Computed values

YIn6 [P4/nbm], (100) surface, 9.8 Å film
functional: DFT-r2SCAN
surface formation energy: 0.7 J/m2

Mn2AlSi [#123], (110) surface, d_slab = 4.1 Å
functional: r²SCAN+rVV10
surface formation energy: 1.3 J/m2

GaAlSSe2 [#9], (010) surface, d_slab = 11.5 Å
functional: r²SCAN+SOC
remark: doubtful: it includes the strain energy of another functional's geometry
surface formation energy: 0.4 J/m2

Heusler ScPd2Al [Fm-3m], (110) surface, 11.1 Å film
functional: DFT-r2SCAN
surface formation energy: 1.4 J/m2

TiNi2Si6 [#164], (10-10) surface, d_slab = 6.4 Å
functional: TM
remark: doubtful: it includes the strain energy of another functional's geometry
surface formation energy: 1.8 J/m2

ZrTaC2 [#129], (100) surface, d_slab = 4.8 Å
functional: DFT-r2SCAN
surface formation energy: 3.5 J/m2

PbSnO3 [C2/m], (110) surface, 12.7 Å film
functional: WC
remark: doubtful: it includes the strain energy of another functional's geometry
surface formation energy: 0.7 J/m2

Ru3Pt5 [#123], (110) surface, d_slab = 7.7 Å
functional: DFT-r2SCAN
surface formation energy: 2.5 J/m2

TaSn2 [Fddd], (100) surface, 7.0 Å film
functional: DFT-r2SCAN
surface formation energy: 1.4 J/m2

Pt2Ni3 [#139], (101) surface, d_slab = 5.3 Å
functional: DFT-PBEsol
surface formation energy: 2.3 J/m2

Ti3Cu2Al4 [C2/m], (010) surface, 4.2 Å film
functional: DFT-r2SCAN
surface formation energy: 1.8 J/m2

FePd2Cu [#123], (110) surface, d_slab = 3.8 Å
functional: DFT-HSE06
remark: doubtful: it includes the strain energy of another functional's geometry
surface formation energy: 1.5 J/m2

BaAuGa [#198], (001) surface, d_slab = 10.4 Å
functional: HISS
remark: doubtful: it includes the strain energy of another functional's geometry
surface formation energy: 0.8 J/m2

Ti2TaMn [#123], (110) surface, d_slab = 8.4 Å
functional: DFT-HSE06
remark: doubtful: it includes the strain energy of another functional's geometry
surface formation energy: 2.5 J/m2

Ir3Cu2 [#166], (10-11) surface, d_slab = 9.2 Å
functional: DFT-PBEsol
surface formation energy: 2.8 J/m2

BaNiSi [P4/nmm], (100) surface, 10.0 Å film
functional: WC
remark: doubtful: it includes the strain energy of another functional's geometry
surface formation energy: 0.8 J/m2